r2SCAN+rVV10 predicts that a 6-atom Bi cluster on a free monolayer of MoS2, with one top S in 16 missing (unreacted with the surface) (remark: this method missed its lab check; only one of the forms has an atom in the vacancy; the flat form isn't level) has a relative energy of the upright or heaped isomer with respect to the flat-lying isomer of -3.27 eV.